First-principles data

We ran r2SCAN meta-GGA on BaCoSi<sub>2</sub> in R-3m and found that its imaginary part of the dielectric constant due to interband transitions at 0.5 eV is 35, its imaginary part of the dielectric constant due to interband transitions at 0.75 eV is 44, its imaginary part of the dielectric constant due to interband transitions at 1 eV is 22, its imaginary part of the dielectric constant due to interband transitions at 1.25 eV is 18, its imaginary part of the dielectric constant due to interband transitions at 1.5 eV is 18 and its imaginary part of the dielectric constant due to interband transitions at 2 eV is 8.2. When ScZr2Ni4Ge2Si2 in Immm is calculated with r2SCAN meta-GGA, the imaginary part of the dielectric constant due to interband transitions at 0.5 eV is 33, the imaginary part of the dielectric constant due to interband transitions at 0.75 eV is 26, the imaginary part of the dielectric constant due to interband transitions at 1 eV is 21, the imaginary part of the dielectric constant due to interband transitions at 1.25 eV is 23, the imaginary part of the dielectric constant due to interband transitions at 1.5 eV is 23 and the imaginary part of the dielectric constant due to interband transitions at 2 eV is 19.